tetragonal Tl24Hg7BeBr40(101) slab [#119] by r2SCAN (remark: perhaps lowered by a distortion) -> surface energy per unit area 0.15 J/m²
tetragonal RuCuBe2(001) slab [#123] by r2SCAN -> surface energy per unit area 2.55 J/m²
triclinic CuCd8Sb15(11-1) slab [#1] by r²SCAN+rVV10 (remark: may be polar) -> surface energy per unit area 0.45 J/m²
RbAgIn [P21/m] by r2SCAN -> G 7 GPa, modulus of elasticity 19 GPa
orthorhombic PdAg2Se [#63] by r2SCAN -> net spin moment 0.00 μB/atom
orthorhombic YSc2O4(001) slab [#65] by r²SCAN+rVV10 -> work function Φ 3.00 eV
monoclinic InGa3O6 [#8] by r2SCAN -> atomic volume 11.4 Å³/atom
monoclinic Sc2Si2O7 [#11] by HSE06 -> theoretical E_gap 6.61 eV
WZ InP, Ge-for-P substitution by the study of a defect (r²SCAN, against HSE06's band edges) -> defect formation energy for a midgap Fermi level, minimized over the allowed atomic chemical potentials 0.74 eV
cubic RhSi [#198] by r2SCAN -> theoretical E_gap 0.00 eV
half-Heusler LiMgSb by r2SCAN -> E_f -0.70 eV atom⁻¹
ScC [Pnma] by r2SCAN -> atomic volume 12.4 Å³/atom
tetragonal HfZrTi2As2(114) slab [#107] by r2SCAN -> surface energy per unit area 1.93 J/m²
triclinic Hg8Zn3MnSe12 [#1] by r²SCAN+rVV10 -> E_f -0.43 eV atom⁻¹
orthorhombic Ti2Te [#62] by PBEsol -> calculated density 6.70 g/cm3, energy above the convex hull of competing phases 27 meV atom⁻¹, DOS(EF) 0.76 per eV per atom
monoclinic Ba8FeNb7O28 [#8] by r2SCAN -> bulk modulus B 48 GPa
tetragonal Rb3TaO4 [#121] by HSE06 -> theoretical minimum direct band gap 4.98 eV
MgNiAl4 [Pmma], (101) surface, no spin by r2SCAN -> surface energy per unit area 1.15 J/m²
trigonal Sr8Pt7ZrTe8O48 [#149] by r²SCANh -> E_f -1.69 eV atom⁻¹
cubic HoIn [#221] by r2SCAN (remark: 4f levels left out) -> theoretical E_gap 0.00 eV
Sr7Nb6O21 [R-3] by r2SCAN -> bulk modulus B 144 GPa
rhombohedral Li2Mg3Si2(01-12) slab [#160] by r²SCAN+rVV10 -> surface energy per unit area 0.78 J/m²
tetragonal Bi15NiV16O64 [#119] by r2SCAN -> highest magnetic moment on any atom 1.74 μB, saturation magnetization 0.01 T
tetragonal Ga2SeS2 [#109] by r²SCAN+rVV10 -> G 23 GPa, modulus of elasticity 56 GPa